DFT results

We ran LAK on r2SCAN geometries on β-Ga2O3 (C2/m) with substitutional Ta_Ga at a concentration of 1.6×10²¹ cm⁻³ (4.17% of Ga sites) (neutral dopant in a periodic supercell, site coordinated by 6 O, undoped r2SCAN lattice parameters, C_s site symmetry, without SOC) (remark: not checked against measurements) and found that its first moment of the lowest majority-spin Ta d conduction-band level above the VBM is 3.41 eV, its lower band edge of the lowest majority-channel Ta d resonance in the conduction band with respect to the VBM is 3.31 eV, its top of the lowest tantalum d level, majority spin, in the conduction band, above the valence band edge is 3.46 eV, its electron occupancy of the lowest spin-up (majority) Ta d level in the conduction band is 100 % and its percentage of the lowest majority-spin Ta d level in the conduction band residing on Ta is 77 %.